{"formula": "orthorhombic Ba3NbOP3", "sg": "#62", "case": "(010) face, Ba-terminated, with P beneath, from the bulk band edges", "xc": "DFT-HSE06", "CBM depth below vacuum [eV]": 1.73}
{"formula": "ScAlTeO6", "sg": "P-31c", "case": "(10-11) surface, ending in half a plane of ScO2 over Al, from the bulk band edges", "xc": "DFT-HSE06", "CBM depth below vacuum [eV]": 2.61}
{"formula": "antifluorite dimagnesium silicide", "case": "(111) face, Mg-terminated, with Si beneath, from the bulk band edges", "xc": "DFT-r2SCAN", "CBM depth below vacuum [eV]": 2.80}
{"formula": "Ba3Al2As4", "sg": "Pnma", "case": "(011) surface, ending in Ba over As, from the bulk band edges", "xc": "DFT-HSE06", "CBM depth below vacuum [eV]": 1.32}
{"formula": "tetragonal Pb3O4 (trilead tetraoxide)", "sg": "#135", "case": "(110) face, Pb-terminated, with O beneath, from the bulk band edges", "xc": "DFT-r2SCAN", "CBM depth below vacuum [eV]": 3.49}
{"formula": "ZnMoO4", "sg": "P-1", "case": "(010) surface, ending in half a plane of O over ZnO (out of Zn2MoO2), Mo, O, half a plane of O and 2 O, from the bulk band edges", "xc": "DFT-HSE06", "CBM depth below vacuum [eV]": 3.63}
{"formula": "monoclinic F5InSr", "sg": "#15", "case": "(110) face, F-terminated, with F and Sr beneath, from the bulk band edges", "xc": "DFT-r2SCAN", "CBM depth below vacuum [eV]": 3.09}
{"formula": "ZnVP2O7", "sg": "P21/c", "case": "(110) surface, ending in O over O and ZnVO5, from the bulk band edges", "xc": "DFT-HSE06", "CBM depth below vacuum [eV]": 1.83}
{"formula": "triclinic AgCu3In4Te8", "sg": "#1", "case": "(102) face, Te-terminated, with Cu2In2Te2 beneath, from the bulk band edges", "xc": "r2SCAN+rVV10", "CBM depth below vacuum [eV]": 4.42}
{"formula": "Mg4CdS5", "sg": "P3m1", "case": "(11-20) surface, ending in Mg4CdS5 over Mg4CdS5, from the bulk band edges", "xc": "DFT-r2SCAN", "CBM depth below vacuum [eV]": 3.52}
{"formula": "orthorhombic As2Ba2S5", "sg": "#29", "case": "(210) face, terminated by Ba (out of Ba4S2), with S, S (out of AsS3), half a layer of S, AsS2 (out of AsS3), AsS2, Ba3S2 (out of Ba4S2) and As beneath, from the bulk band edges", "xc": "DFT-HSE06", "CBM depth below vacuum [eV]": 2.98}
{"formula": "triclinic O13Sc2Te5", "sg": "#2", "case": "(001) face, terminated by Te (out of TeO), with O (out of TeO) and O beneath, from the bulk band edges", "xc": "r2SCAN+rVV10", "CBM depth below vacuum [eV]": 2.24}
{"formula": "Ca4Ti3O10", "sg": "Pbca", "case": "(001) surface, ending in O over Ca, from the bulk band edges", "xc": "DFT-HSE06", "CBM depth below vacuum [eV]": 1.22}
{"formula": "Cs3InP2", "sg": "P-1", "case": "(110) surface, ending in Cs over Cs and 2 Cs, from the bulk band edges", "xc": "r2SCAN+rVV10", "CBM depth below vacuum [eV]": 0.76}
{"formula": "tetragonal O6Sc2W", "sg": "#136", "case": "(110) face, O-terminated, with 2 O beneath, from the bulk band edges", "xc": "DFT-r2SCAN", "CBM depth below vacuum [eV]": 4.60}
{"formula": "monoclinic MgO6VY2", "sg": "#14", "case": "(111) face, terminated by 3 O, with O beneath, from the bulk band edges", "xc": "r2SCAN+U", "CBM depth below vacuum [eV]": 4.00}
{"formula": "MnSb2O4", "sg": "P42/mbc", "case": "(210) surface, ending in 2 O (out of SbO2) over Sb (out of SbO2), Sb (out of SbO), O, O (out of SbO) and 2 Mn, from the bulk band edges", "xc": "DFT-HSE06", "CBM depth below vacuum [eV]": 3.55}
{"formula": "hexagonal H7LiMg2Ru", "sg": "#194", "case": "(10-11) face, terminated by H (out of MgH2), with MgH (out of MgH2), Li (out of LiMgH3) and 2 H beneath, from the bulk band edges", "xc": "DFT-HSE06", "CBM depth below vacuum [eV]": 1.47}
{"formula": "monoclinic CdMg5S6", "sg": "#12", "case": "(131) face, CdMg5S6-terminated, with CdMg5S6 beneath, from the bulk band edges", "xc": "DFT-r2SCAN", "CBM depth below vacuum [eV]": 2.71}
{"formula": "Nd2Ta2O7Cl2", "sg": "C2/m", "case": "(40-1) surface, ending in Cl over O, from the bulk band edges", "xc": "DFT-r2SCAN", "remark": "4f levels left out", "CBM depth below vacuum [eV]": 3.71}
{"formula": "MgMo3S4", "sg": "P-1", "case": "(100) surface, ending in Mg over S, from the bulk band edges", "xc": "DFT-r2SCAN", "CBM depth below vacuum [eV]": 3.41}
{"formula": "Al(OH)2Br·2H2O", "sg": "C2/c", "case": "(110) surface, ending in H over Br, from the bulk band edges", "xc": "r2SCAN+rVV10", "CBM depth below vacuum [eV]": 2.42}
{"formula": "orthorhombic CsSeCN (caesium selenocyanate)", "sg": "#62", "case": "(010) face, CsSeCN-terminated, with CsSeCN beneath, from the bulk band edges", "xc": "DFT-HSE06", "CBM depth below vacuum [eV]": 0.74}
{"formula": "Cd4ZnSe5", "sg": "R3m", "case": "(01-120) surface, ending in Cd4ZnSe5 over Cd4ZnSe5, from the bulk band edges", "xc": "r2SCAN+rVV10", "CBM depth below vacuum [eV]": 4.91}
{"formula": "CrSbSe3", "sg": "Pnma", "case": "(101) surface, ending in Sb over half a plane of Se and Se, from the bulk band edges", "xc": "DFT-HSE06", "CBM depth below vacuum [eV]": 3.14}
{"formula": "trigonal B2Be2CaFKO6", "sg": "#163", "case": "(0001) face, Be-terminated, with BO3 beneath, from the bulk band edges", "xc": "DFT-r2SCAN", "CBM depth below vacuum [eV]": 1.14}
{"formula": "trigonal CuMgP2Y", "sg": "#156", "case": "(10-12) face, P-terminated, with YCu beneath, from the bulk band edges", "xc": "DFT-r2SCAN", "CBM depth below vacuum [eV]": 3.63}
{"formula": "tetragonal Hf2InPd2Sb", "sg": "#122", "case": "(001) face, Hf2InSb-terminated, with 2 Pd beneath, from the bulk band edges", "xc": "DFT-r2SCAN", "CBM depth below vacuum [eV]": 3.83}
{"formula": "rhombohedral AlGaSe6Zn3", "sg": "#146", "case": "(11-20) face, GaAlSe3-terminated, with Zn2Se3 beneath, from the bulk band edges", "xc": "DFT-HSE06", "CBM depth below vacuum [eV]": 4.18}
{"formula": "rhombohedral ordered Mg0.5Cd0.5Te0.5Se0.5", "sg": "#160", "case": "(10-14) face, Mg-terminated, with Se beneath, from the bulk band edges", "xc": "r2SCAN+rVV10", "CBM depth below vacuum [eV]": 3.77}
{"formula": "monoclinic Co2F8MgSr", "sg": "#10", "case": "(10-1) face, F-terminated, with F and 2 F beneath, from the bulk band edges", "xc": "r2SCAN+U", "CBM depth below vacuum [eV]": 2.73}
{"formula": "tetragonal Ba2HfO4", "sg": "#139", "case": "(100) face, Ba2HfO4-terminated, with Ba2HfO4 beneath, from the bulk band edges", "xc": "DFT-r2SCAN", "CBM depth below vacuum [eV]": 0.40}